Simulation summary

[TASK] monoclinic Al2 Ga1 In3 N6 (C2, monoclinic), cadmium substitutional on aluminum, 1 in 8: computed widest gap near the Fermi level = 1.672 eV, computed gap between filled and empty levels = 0.000 eV
[DFT-HSE06] monoclinic ordered Cd0.25Zn0.75S0.5Te0.5 (Pm, monoclinic), neutral tellurium-on-cadmium antisite, 32-atom cell: computed widest gap near the Fermi level = 1.697 eV, computed gap between filled and empty levels = 1.697 eV
[DFT-HSE06] orthorhombic Br1 I2 Na3 (Immm, orthorhombic): computed widest gap near the Fermi level = 4.610 eV, computed gap between filled and empty levels = 4.610 eV
[optB88-vdW] monoclinic ordered Cd0.75Hg0.25Se (Pm, monoclinic), neutral cadmium-on-mercury antisite, under -1.2% of biaxial strain in the (100) plane ({0001} on the underlying hexagonal axes), 32-atom cell: computed widest gap near the Fermi level = 0.251 eV, computed gap between filled and empty levels = 0.251 eV